MACE-MPA-0 (machine-learned potential) gives Fe2Mo in P63/mmc, #194 (+1.5% (11-20) biaxial strain) an average volume per atom of 12.4 Å3/atom. HSE06 gives Mg3Nb2O8 in C2/m (-2% uniaxial strain along [100]) a computed Eg (direct) of 6.080 eV and a median optical transition energy of 10.02 eV. AM05 predicts that AgCd2AlSe4 in P1, #1 (P1 chemical order, 54% hetero-pairs) (remark: doubtful: it includes the strain energy of another functional's geometry) has an E_form of -0.50 eV atom⁻¹. LDA predicts that epsilon-Co3N has a total magnetic moment per atom of 0.56 μB/atom. r²SCAN predicts that Mg2PbHg4Se7 in R3m, #160 (remark: doubtful: the gap is so narrow that the bands may be inverted) has a harmonic average of the effective mass of holes over crystal directions of 0.124 m₀. B1WC predicts that Sr2Ta2O7 in C2/m has a computed bandgap energy of 5.95 eV. Experimentally, Sr2Ta2O7 (Cmcm) has a band gap of 4.6 eV (powder). SevenNet-l3i5 (machine-learned potential) predicts that Ta6W in C2/m, #12 (+4.5% (010) biaxial strain) has an E_strain of 34.22 meV atom⁻¹ and a half-trace of the in-plane stress tensor (compression negative) of 6.298 GPa. HSE06 predicts that Hf4NbN4 in I4/m, #87 has an average volume per atom of 12.5 Å3/atom. MS0 gives CaV3O8 in C2/m, #12 a largest single-site spin moment (m_max) of 0.920 Bohr magnetons. r2SCAN+D3(BJ) gives C4F4S3 in P-1 an average volume per atom of 15.8 Å3/atom. GGA-PBEsol gives Mn2SeTe in Pmmn, #59 (with the lattice vectors of Cd2SeTe) a total magnetic moment per atom of 2.42 μB/atom. SevenNet-l3i5 (machine-learned potential) predicts that Co5Ni3Cu2 in Amm2, #38 (remark: without LO-TO splitting) has a maximum zone-center phonon frequency (no LO-TO splitting) of 303 cm⁻¹.